DFT results

formula & system & method & remark & mean ICOHP of the intact back bonds to Rh before the modification (surface Rh bonded to 1 S of the added atoms) [eV] & mean ICOHP of the intact back bonds to Rh after the modification (surface Rh bonded to 1 S of the added atoms) [eV] \\
\hline
Rh(111) + 1.3 S/nm² (adsorbed on the bare surface) & surface unit cell of 0.75 nm² & r2SCAN+rVV10 & from a provisional projection; r2SCAN+rVV10's magnetism here may be an artefact & -1.27 & -1.12 \\